DFT results

At the r²SCAN ΔSCF level, an O atom (neighbours Ga at 1.80 Å (which has 4 O), Zn at 1.96 Å (3 O), Ga at 2.07 Å (6 O); 2.69 Å from the defect) at an O vacancy holding two H (charge 0; as two H on metals; the missing O was bonded to 2 Ga and 1 Zn; nearest metals Ga at 1.7 Å, Zn at 2.6 Å, Ga at 2.6 Å, Ga at 3.1 Å and Ga at 3.1 Å) in a-In–Ga–Zn–O with cation ratio In:Ga:Zn = 1:2:1 (remark: not checked against measurements; a learned potential made the glass; includes a lasting rearrangement of the glass) shows a ΔBE(O 1s) relative to the O mean in the defect-free film of -0.42 eV.
At the HSE06 ΔSCF on r²SCAN geometries level, a nearest-neighbor V_O–Zr_Sc pair in cubic O3Sc2 [Ia-3] (charge +1, on the Sc site with 6 O at 2.08 to 2.16 Å, atom: O with 1 Zr at 2.09 Å and 3 Sc at 2.12 to 2.18 Å, 2.1 Å from the defect) (remark: such values missed their lab check) shows a ΔEB(O 1s) relative to the perfect crystal of 0.53 eV.
According to r²SCAN ΔSCF, an O atom (neighbours Ga at 1.78 Å (which has 4 O), Zn at 1.91 Å (5 O), Zn at 1.93 Å (3 O); 2.75 Å from the defect) at an O vacancy holding one H (charge -1; as H on metal; the missing O was bonded to 2 Ga and 1 Zn; nearest metals Ga at 1.5 Å, Ga at 1.7 Å, Zn at 2.3 Å, Ga at 3.2 Å and Ga at 3.3 Å) in a-In–Ga–Zn–O with cation ratio In:Ga:Zn = 1:3:2 (remark: not checked against measurements; a learned potential made the glass; metals trap two of the electrons, and in HSE06 such forms are almost never as stable as charge +1; without the cell's charged background, about 0.2 eV higher per unit of positive charge) has a ΔBE(O 1s) relative to the O mean in the defect-free film of -0.47 eV.
At the HSE06 ΔSCF on r²SCAN+rVV10 geometries level, an O atom (in C6H15O3Si; bonded to C and Si; one of 3 alike) of reacted Si(OEt)4 (split into C6H15FO3Si (with F from the slab, with no bond to the surface) and C2H5O (on Si)) on F-terminated Si(100)-(2×1) (one F per dimer atom) (coverage 0.85 per nm²) (remark: not checked against measurements; other products may be lower) shows an O 1s core-level shift relative to O bonded to C and Si in gas-phase TEOS of 0.08 eV.
According to HSE06 ΔSCF on r²SCAN geometries, an O atom (neighbours In at 2.10 Å (which has 5 O), In at 2.14 Å (5 O), In at 2.18 Å (5 O); 2.86 Å from the defect) at an O vacancy (charge +2; the missing O was bonded to 4 In; nearest metals In at 2.2 Å, In at 2.4 Å, In at 2.7 Å, In at 2.7 Å and In at 3.3 Å) in amorphous indium-gallium oxide (3:1 In:Ga) (remark: not checked against measurements; a learned potential made the glass; includes a lasting rearrangement of the glass; without the cell's charged background, about 0.2 eV higher per unit of positive charge) has a ΔBE(O 1s) relative to the O mean in the defect-free film of -0.55 eV.
At the HSE06 ΔSCF level, an O atom (bonded to 4 Hf at 2.09 to 2.49 Å; 4.8 Å into the amorphous HfO2 from the SiO2/HfO2 interface nearest the channel's lower face) in a stack of HfO2/SiO2 on Si0.5Ge0.5(001) strained to Si (remark: atoms' shifts narrowly missed their lab check; one small model of the interface; the alloy is an ordered stand-in; a final state kept from drawing electrons into an empty level; includes this model's interface dipole) shows an O 1s binding energy minus its mean inside the amorphous SiO2 on the top side of the channel of -0.80 eV.
At the HSE06 ΔSCF on r²SCAN geometries level, an O atom (neighbours Ga at 1.84 Å (which has 4 O), In at 2.18 Å (6 O), In at 2.20 Å (5 O); 2.19 Å from the defect) at an O vacancy (charge +2; the missing O was bonded to 2 In and 1 Ga; nearest metals In at 2.0 Å, In at 2.1 Å, Ga at 2.4 Å, In at 2.9 Å and Ga at 3.4 Å) in amorphous indium-gallium oxide (2:1 In:Ga) (remark: not checked against measurements; a learned potential made the glass; includes a lasting rearrangement of the glass; without the cell's charged background, about 0.2 eV higher per unit of positive charge) shows a ΔBE(O 1s) relative to the O mean in the defect-free film of 0.23 eV.
According to HSE06 ΔSCF on r²SCAN geometries, an O atom (neighbours Zn at 1.96 Å (which has 4 O), Zn at 2.01 Å (4 O), Zn at 2.04 Å (4 O), In at 2.17 Å (3 O); 2.91 Å from the defect) at an O vacancy (charge 0; the missing O was bonded to 2 In and 2 Zn; nearest metals In at 1.7 Å, Zn at 1.9 Å, Zn at 2.1 Å, In at 2.9 Å and Zn at 3.2 Å) in amorphous indium-zinc oxide (1:5 In:Zn) (remark: not checked against measurements; a learned potential made the glass; it may ionize in a larger cell) has a ΔBE(O 1s) relative to the O mean in the defect-free film of -0.44 eV.
According to HSE06 ΔSCF, an O atom (bonded to 2 Si at 1.61 to 1.66 Å with an angle of 140°; 3.8 Å from the defect's centre; at the interface) at a Si dangling bond (backed by three Si, a centre of the Pb family) (charge 0; spin moment 1 μB; 1.6 Å into the Si from the interface) in a stack of model 2 of the SiO2/Si(111) interface (remark: atoms' shifts narrowly missed their lab check; one small model of the interface; the mean of any spin-split line) has an O 1s CLS vs. the same atom with the defect absent of 0.00 eV.
At the r²SCAN ΔSCF on r²SCAN+rVV10 geometries level, an O atom (in C2H5OSb; bonded to C and Sb) of the adsorbed product of the step O-Sb(OEt)2* + H → O-Sb(OEt)* + EtOH (earlier: Sb(OEt)3 binds at O-H and loses OEt as EtOH) on α-cristobalite SiO2(101) with 4.9 Q³ silanols/nm² (coverage 0.61 per nm²) (remark: not checked against measurements; the product may have lower forms; less sure, as electrons probably drifted into a level that the hole pulls down) shows a core-level O 1s binding-energy shift (relative to O bonded to C and Sb in gaseous Sb(OEt)3) of -0.25 eV and a final-state (screening) part of the O 1s shift (relative to O bonded to C and Sb in gaseous Sb(OEt)3) of -0.66 eV.
According to HSE06 ΔSCF on r²SCAN geometries, an O atom (of a hydroxyl; neighbours In at 2.14 Å (which has 5 O), In at 2.27 Å (6 O), In at 2.42 Å (6 O); H at 1.015 Å; 1.02 Å from the defect) at interstitial H (charge +1; as a hydroxyl; nearest metals In at 2.5 Å, In at 2.6 Å, In at 2.7 Å, In at 2.8 Å and In at 2.9 Å) in In2O3 with an amorphous structure (remark: a learned potential made the glass; without the cell's charged background, about 0.2 eV higher per unit of positive charge) has a ΔBE(O 1s) relative to the O mean in the defect-free film of 1.70 eV.
At the r²SCAN ΔSCF level, a nearest-neighbor Y_Hf–Sr_Hf pair in ordered Hf0.5Zr0.5O2 [Pc] (polar orthorhombic phase, Hf and Zr in alternate (001) planes, charge -1, atom: O with 1 O at 1.49 Å, 1 Zr at 2.14 Å, 1 Y at 2.24 Å and 1 Sr at 2.48 Å, 2.2 Å from the defect) (remark: such values missed their lab check; less sure, as charge may have moved towards the hole) shows an O 1s BE shift referenced to the same crystallographic site in the pristine host of 2.77 eV, an O 1s XPS chemical shift vs. the mean of all oxygen sites in the defect-free crystal of 2.54 eV and a final-state contribution to the O 1s core-level shift relative to the same site in the perfect crystal of 0.00 eV.
According to PBEsol ΔSCF on r²SCAN+rVV10 geometries, an O atom (bonded to C and Ti, and to Ir of the surface; one of 3 alike) of intact adsorbed Ti(OiPr)4 on bare Ir(111) (coverage 0.63 per nm²) (remark: not checked against measurements) has a core-level O 1s binding-energy shift (relative to O bonded to C and Ti in gaseous Ti(OiPr)4, after adding the adsorbate-free surface's work function) of 0.71 eV.
At the PBEsol ΔSCF on r²SCAN geometries level, an added O atom (bonded to 1 Al at 1.82 Å and 3 W at 2.02 to 2.36 Å; 1.3 Å outside the electrode's outer plane) at interstitial O (1.3 Å outside the electrode's outer plane) in a stack of amorphous Al2O3 layer between (110)-oriented tungsten electrodes with an additional 6.2 oxygen atoms per square nanometre (remark: atoms' shifts narrowly missed their lab check; one small model of the interface; the stack has a lower, rebuilt form; the shift's zero is unsure by a few tenths of an eV) shows a ΔEB(O 1s) relative to the mean EB 3 to 5.5 Å from the metal in amorphous Al2O3 without the defect of -0.59 eV, an initial-state binding-energy shift ΔE_init of O 1s w.r.t. the site average in pristine a-Al2O3 at a distance of 3 to 5.5 Å from the metal of 0.95 eV and an O 1s final-state shift relative to the mean line of defect-free amorphous Al2O3 between 3 and 5.5 Å from the metal of -1.54 eV.
At the r²SCAN ΔSCF level, a nearest-neighbor H_i–V_Si pair in zircon-type O4SiZr (charge -3, atom: O with 2 Zr at 1.92 to 2.04 Å, 1.7 Å from the defect) (remark: such values missed their lab check) shows a ΔEB(O 1s) relative to the perfect crystal of -2.96 eV, an initial-state component of the oxygen 1s XPS chemical shift, referenced to the defect-free host of -2.32 eV and a core-hole screening component of the oxygen 1s XPS chemical shift vs. the defect-free crystal of -0.64 eV.
According to r²SCAN ΔSCF on HSE06 geometries, an O atom (bonded to 3 Al at 1.81 to 1.96 Å; 4.8 Å from the defect's centre; 4.0 Å into the amorphous Al2O3 from the interface at the C face (000-1) of 4H-SiC) at an O vacancy (charge 0; 1.8 Å into the amorphous Al2O3 from the interface at the C face (000-1) of 4H-SiC) in a stack of Al2O3 on 4H-SiC(0001) (remark: atoms' shifts narrowly missed their lab check; one small model of the interface) has an O 1s CLS vs. the same atom with the defect absent of 0.10 eV.
At the HSE06 ΔSCF on r²SCAN geometries level, the O atom (of those within 4 Å) whose 1s level changes most at an O vacancy holding one H (charge -1; with two electrons trapped on metals) in a-In–Ga–Zn–O with cation ratio In:Ga:Zn = 3:1:1 (remark: not checked against measurements; a learned potential made the glass; without the cell's charged background, about 0.2 eV higher per unit of positive charge; most sites may ionize in a larger cell; some sites aren't minima in HSE06; some sites include a lasting rearrangement of the glass; most sites are probably less stable than at charge +1) shows an O 1s core-level binding energy shift relative to the O average in the defect-free film, averaged over the 3 sites bonded to 3 In and 1 Ga of 0.23 eV, an O 1s core-level binding energy shift relative to the O average in the defect-free film, averaged over the 5 sites bonded to 3 In and 1 Zn of -0.42 eV and a ΔEB(O 1s) relative to the O average in the defect-free film (mean of the 3 sites coordinated to 4 In) of -0.66 eV.
According to LAK ΔSCF on r²SCAN geometries, an O atom (neighbours Ga at 1.86 Å (which has 5 O), Zn at 1.96 Å (4 O), Ga at 1.98 Å (5 O), Ga at 2.22 Å (4 O); 2.44 Å from the defect) at interstitial H (charge -1; as H on metal; nearest metals Ga at 1.6 Å, Zn at 2.4 Å, Ga at 2.8 Å, Zn at 2.9 Å and Ga at 3.0 Å) in amorphous In-Ga-Zn oxide (In:Ga:Zn = 1:4:1) (remark: not checked against measurements; a learned potential made the glass; usually not the lowest form at this charge; without the cell's charged background, about 0.2 eV higher per unit of positive charge) has a ΔBE(O 1s) relative to the O mean in the defect-free film of 0.00 eV.
According to RPBE ΔSCF on r²SCAN+rVV10 geometries, an O atom (bonded to C; O-C 1.14 Å) of intact adsorbed Mo(CO)6 on clean C54-TiSi2(001) slab (coverage 0.64 per nm²) (remark: not checked against measurements; the thin slab distorts; the surface is metastable, as it has a lower form; at best metastable, as a reacted form is lower) has an O 1s XPS chemical shift (work function of the adsorbate-free surface added) from O bound to C in gas-phase molybdenum hexacarbonyl of -3.10 eV.
At the r²SCAN ΔSCF level, a nearest-neighbor La_Zr–Ga_Zr pair in monoclinic O2Zr (charge -2, atom: O with 3 Zr at 2.03 to 2.13 Å, 2.9 Å from the defect) (remark: such values missed their lab check) shows an O 1s BE shift referenced to the same crystallographic site in the pristine host of -1.06 eV, an O 1s XPS chemical shift vs. the mean of all oxygen sites in the defect-free crystal of -0.84 eV, an O 1s BE shift due to initial-state effects, relative to the same lattice site in the pristine bulk of -1.07 eV and a final-state contribution to the O 1s core-level shift relative to the same site in the perfect crystal of 0.01 eV.
At the r²SCAN ΔSCF on HSE06 geometries level, an O atom (bonded to 3 Al at 1.77 to 1.85 Å; 1.6 Å into the amorphous Al2O3 from the interface) in a stack of amorphous Al2O3 film on amorphous InGaZn4O7 (remark: atoms' shifts narrowly missed their lab check; one small model of the interface) shows an EB − ⟨EB⟩ for O 1s (average taken inside the amorphous Al2O3) of -0.34 eV.
At the PBEsol ΔSCF on HSE06 geometries level, an O atom (bonded to 3 Al at 1.77 to 1.87 Å; 2.7 Å from the defect's centre; 2.2 Å into the amorphous Al2O3 from the interface) at an O vacancy with added F (charge +1; 0.9 Å into the amorphous Al2O3 from the interface) in a stack of Al2O3 on As-terminated In0.5Ga0.5As(001) (remark: atoms' shifts narrowly missed their lab check; one small model of the interface; the alloy is an ordered stand-in) shows an O 1s CLS vs. the same atom with the defect absent of 0.84 eV, an O 1s ΔBE, initial-state part (with defect minus without, same atom) of 0.98 eV and a final-state (screening) contribution to the O 1s binding energy shift relative to the same atom in the defect-free structure of -0.14 eV.
According to PBEsol ΔSCF on r²SCAN geometries, a nearest-neighbor Hf_Y–Ge_Y pair in cubic O3Y2 (charge -2, on the Y site with 6 O at 2.28 Å and the Y site with 6 O at 2.25 to 2.33 Å, atom: O with 1 Hf at 1.97 Å and 2 Y at 2.20 to 2.31 Å, 2.0 Å from the defect) (remark: such values missed their lab check) has a ΔEB(O 1s) relative to the perfect crystal of -0.91 eV.
According to LAK ΔSCF on r²SCAN geometries, an O atom (neighbours Ga at 1.83 Å (which has 4 O), Ga at 1.90 Å (3 O), In at 2.11 Å (5 O); 2.42 Å from the defect) at an O vacancy holding one H (charge +1; as H on metal; the missing O was bonded to 1 In and 2 Ga; nearest metals Ga at 1.7 Å, In at 2.2 Å, Ga at 2.4 Å, In at 3.2 Å and Ga at 3.6 Å) in amorphous indium-gallium oxide (1:2 In:Ga) (remark: not checked against measurements; a learned potential made the glass; without the cell's charged background, about 0.2 eV higher per unit of positive charge) has a ΔBE(O 1s) relative to the O mean in the defect-free film of 0.84 eV.